Simulation summary

When LaZnGa3 (I-4m2) is calculated with r2SCAN, the unit-cell edge length a is 4.348 Å, the lattice parameter c is 10.46 Å, the ρ is 6.943 g/cm^3, the mean nearest-neighbour distance is 2.682 Å, the shortest bond length from La to its first coordination sphere is 3.314 Å and the longest La bond length in the first coordination shell is 3.401 Å.
When Cd3HgS2Te2 (Pmm2) is calculated with PBEsol, the heat of formation is -0.38 eV per atom.
We ran HSE06 on monoclinic Al3GaBP5 (Cm) (uniaxial strain ∥ [001]: +1%) and found that its mean atomic volume is 18.5 A^3/atom.
When hexagonal CuZnAs (P63mc) (biaxially strained by -4.5% in the (11-20) plane) is calculated with SevenNet-0 (machine-learned potential), the energy difference ΔE with respect to the unstrained lattice is 24.97 meV atom⁻¹ and the mean in-plane normal stress in the tension-positive convention is -5.287 GPa.
When Sc3FeS6 (R-3) (spins ferromagnetic) is calculated with PBEsol, the DOS within ~0.4 eV of EF is 0.385 states/eV per atom, the electron spin polarization in an energy window around EF is -86.27 % and the maximum local spin moment is 1.101 Bohr magnetons.
We ran HSEsol on CsMgAlP2 (C2/m) (on the lattice of CsCdAlP2) and found that its computed minimum vertical band gap is 2.226 eV.
We ran PBEsol on rhombohedral CaTiCl6 (R-3m) and found that its elastic modulus C11 is 1.86 GPa, its elastic modulus C12 is 0.79 GPa, its elastic modulus C13 is 1.48 GPa, its elastic modulus C33 is 56.03 GPa and its elastic modulus C44 is 0.78 GPa.
When tetragonal ordered Sn0.125Ge0.125Si0.75 (I-4) (biaxially strained by -1.2% in the (100) plane) is calculated with HSE06, the mean atomic volume is 21.6 A^3/atom.
We ran r²SCAN+D4 on CH6N4O4 (P21/c) (at 2 GPa) (remark: doubtful) and found that its directionally averaged hole effective mass (harmonic mean) is 2.175 m_e.
When orthorhombic LaSb2 (lanthanum diantimonide) (Cmmm) (fixed LaBi2 cell) is calculated with PBEsol, the DOS within ~0.2 eV of EF is 0.475 states/eV per atom.
When triclinic C6H16B2Cl4N2 (P-1) (biaxially strained by +4.5% in the (001) plane) is calculated with HSE06+BSE, the ground-state direct-exciton binding energy is 1.798 eV, the E_opt (first bright exciton) is 5.984 eV and the BSE refractive index at 589 nm is 1.679.
We ran HSE06 on orthorhombic ordered In0.5Al0.25Ga0.25P0.5As0.5 (Cmm2) and found that its relative energy E_rel (reference: P2 ordering) is 0.079 meV atom⁻¹.
When tetragonal SmAg2Ge2 (I4/mmm) (biaxially strained by -1% in the (001) plane) is calculated with PBEsol, the magnetization M is 1.14 μB/atom.
We ran PET-OMat-S (machine-learned potential) on cubic TaWNiAl (F-43m) (remark: without LO-TO splitting) and found that its highest-frequency Γ mode without LO–TO splitting is 281 cm⁻¹.
We ran HSE06 on orthorhombic ordered Rb2Zr0.5Ti0.5As2 (I222) and found that its computed bandgap energy is 1.04 eV.
When rhombohedral Ca4RuO6 (R-3c) (uniaxial strain ∥ [0001]: -2.4%) is calculated with PBEsol, the magnetization M is 0.18 μB/atom.
We ran r2SCAN on rhombohedral Co3Ge2 (R-3m) (remark: doubtful: it includes the strain energy of another functional's geometry) and found that its heat of formation is -0.02 eV per atom.
We ran PBEsol on Co6CuAg (Pmm2) (at 7.5 GPa) and found that its magnetization M is 1.23 μB/atom.
We ran MACE-MPA-0 (machine-learned potential) on CrB-type YGe (Cmcm) and found that its K0 is 77 GPa.
We ran HSE06 on tetragonal HfRh6Sn (P4/mmm) and found that its DOS within ~0.2 eV of EF is 0.392 states/eV per atom.
When Mg2Ga6N (Fm-3m) is calculated with HSE06, the mean atomic volume is 18.2 A^3/atom.
When CrV2NbN4 (I-4m2) is calculated with PET-OMat-S (machine-learned potential), the mean atomic volume is 9.5 A^3/atom.
When monoclinic ordered CdS0.75Se0.25 (Pc) is calculated with PBEsol, the mean atomic volume is 25.6 A^3/atom.
We ran r²SCAN+D3(BJ) on trigonal SnZnSe2 (P3m1) (at a pressure of 2 GPa) and found that its mean atomic volume is 25.8 A^3/atom.